Within DFT-PBE, Al3Fe in Pm-3m, no. 221 (biaxial ε∥ = -2.4%, (110) plane) (remark: doubtful) is found to have a mean atomic volume of 13.3 Å³/atom. CeCo4Si4Y in C2/m, no. 12 (biaxial ε∥ = +1%, (001) plane) was studied in DFT (LDA) (remark: doubtful), where its density of states within about 0.2 eV of the Fermi energy equals 0.866 states/eV per atom. Within MACE-MPA-0 (machine-learned potential), AsClCuGa in Cc, no. 9 (uniaxially strained by +0.75% along [010]) is found to have an energy relative to the unstrained structure of 0.104 meV per atom and a uniaxial stress (+ tensile, − compressive) of 0.173 GPa. Within DFT (LDA), Ba2HfPbO6 in P4/mmm is found to have a Debye temperature derived from elastic moduli of 440.9 K. MoSe4Ta in P-6m2, no. 187 was studied in vdW-DF-cx, where its density of states within about 0.2 eV of the Fermi energy equals 0.438 states/eV per atom. Within rev-vdW-DF2, O2SnZn in P4mm, no. 99 is found to have a single-crystal elastic constant C11 of 92.04 GPa, a single-crystal elastic constant C12 of 84.77 GPa, a single-crystal elastic constant C13 of 7.78 GPa, a single-crystal elastic constant C33 of 17.06 GPa and a single-crystal elastic constant C44 of -4.79 GPa. Within DFT-PBEsol, Cl6EuLu in P-6, no. 174 is found to have a unit-cell parameter a of 7.332 Å, a length of lattice vector c of 3.982 Å, a ρ of 4.834 g/cc and an average nearest-neighbor distance ⟨dNN⟩ of 2.769 Å. Within SCAN, BaCaO8W2 in I-4, no. 82 (under an applied pressure of 10 GPa) is found to have a calculated bandgap energy of 4.58 eV. GaVO4 in Cmmm was studied in SevenNet-l3i5 (machine-learned potential), where its G_Hill equals 76.13 GPa and its VRH-averaged elastic modulus E equals 199.4 GPa. BiBr3Mg2Pb in P4/mmm, no. 123 was studied in DFT (LDA), where its ρ equals 5.729 g/cc, its average nearest-neighbor distance ⟨dNN⟩ equals 2.902 Å, its unit-cell parameter a equals 5.804 Å, its length of lattice vector c equals 6.062 Å and its average distance from the Bi site to its 6 nearest neighbors equals 2.945 Å. Mg3Zn3Al4N8 in C2 (-1.5% uniaxial strain along [010]) was studied in DFT-PBEsol, where its mean atomic volume equals 11.2 Å³/atom. ScSe2Tl in R-3m, no. 166 (uniaxially strained by -3.6% along [0001]) was studied in DFT-r2SCAN, where its mean atomic volume equals 25.8 Å³/atom. Within DFT-PBEsol, Al4NPSb2 in R3m (at 2 GPa) is found to have a density of states within about 0.2 eV of the Fermi energy of 0.219 states/eV per atom. Au3Pd2Pt2Rh in P2/m, no. 10 (biaxial ε∥ = -1%, (001) plane) was studied in DFT-PBE, where its largest Au–ligand distance in the first coordination shell equals 2.931 Å and its relative change in the (001) interplanar spacing equals 1.052 %. Within DFT (LDA), tantala (Ta2O5) in Cmmm, no. 65 (biaxial ε∥ = +0.8%, (001) plane) (remark: doubtful) is found to have an electron effective mass m* of 0.39 m_0. Within rSCAN, GeSi14Sn in P-4m2, no. 115 (remark: doubtful: it includes the strain energy of another functional's geometry) is found to have an enthalpy of formation of 0.05 eV per atom. Within DFT-r2SCAN, GeScSiW in Pmc2_1, no. 26 is found to have a density of states within about 0.2 eV of the Fermi energy of 0.585 states/eV per atom. CuP2Sn in I-42d, no. 122 was studied in DFT-PBE, where its B0 equals 71 GPa. Within DFT-PBEsol, Cr2K3NaO8 in P-3m1, no. 164 (biaxial ε∥ = -2%, (10-10) plane) is found to have a calculated bandgap energy of 2.92 eV. Co2Cu in P4/mmm, no. 123 was studied in DFT-PBE, where its net magnetic moment μ equals 1.18 μB per atom. Within MACE-MPA-0 (machine-learned potential), wurtzite magnesium telluride is found to have a ΔE relative to the ZB phase of -3.75 meV per atom. Within PBE+D3(BJ), chalcopyrite cadmium tin arsenide is found to have a B0 of 52 GPa. Within DFT-PBE, mawbyite (As2Fe2H2O10Pb) is found to have a net magnetic moment μ of 0.55 μB per atom. Within PBE+D3(BJ), CdMgTe4Zn2 in Cm, no. 8 is found to have an electron effective mass m* of 0.11 m_0. Within DFT-PBEsol, AlAs3Ga2 in Imm2, no. 44 (uniaxially strained by -0.8% along [010]) is found to have a unit-cell parameter a of 4.026 Å, a unit cell dimension b of 11.97 Å, a length of lattice vector c of 5.705 Å, a ρ of 4.724 g/cc, an average nearest-neighbor distance ⟨dNN⟩ of 2.456 Å and a distance from arsenic to the closest atom in its first coordination shell of 2.454 Å. fcc nickel was studied in DFT-PBE, where its density of states within about 0.2 eV of the Fermi energy equals 1.697 states/eV per atom, its average Fermi velocity equals 2.756 10⁵ m/s, its spin polarization near the Fermi level equals -79.50 %, its G_Hill equals 93.59 GPa, its VRH-averaged elastic modulus E equals 242.3 GPa and its single-crystal elastic constant C11 equals 273.5 GPa. Experiment gives it a shear modulus of 76 GPa (fcc), a Young's modulus of 214 GPa (cold drawn) and a C11 of 247 GPa (fcc). Within DFT (LDA), wurtzite gallium arsenide in P6_3mc, no. 186 is found to have a calculated lowest direct bandgap of 0.425 eV. Experimentally, GaAs (ZnS type, F-43m) has a band gap of 1.35 eV (298 K). FeNi2O4 in Fd-3m, no. 227 (biaxial ε∥ = -0.8%, (001) plane) was studied in DFT-PBE (remark: doubtful), where its mean atomic volume equals 9.5 Å³/atom. Within PBE+D3(BJ), HAsTe3 in R-3 (at 1 GPa) is found to have a density of states within about 0.2 eV of the Fermi energy of 0.451 states/eV per atom. Within DFT-PBE, WMo4 in Fmmm (-1% biaxial strain in the (001) plane) is found to have a unit-cell parameter a of 3.135 Å, a unit cell dimension b of 4.439 Å, a length of lattice vector c of 22.57 Å, a ρ of 12.00 g/cc, an average nearest-neighbor distance ⟨dNN⟩ of 2.717 Å and a distance from tungsten to the closest atom in its first coordination shell of 2.717 Å. Within MACE-MPA-0 (machine-learned potential), Co4CuPd in P4/mmm, no. 123 is found to have an enthalpy of formation of 0.72 eV per atom. A two-dimensional structure of gallium(II) sulfide (GaS) (isotropic in-plane strain of +2.4%) was studied in DFT (LDA), where its calculated lowest direct bandgap equals 2.419 eV.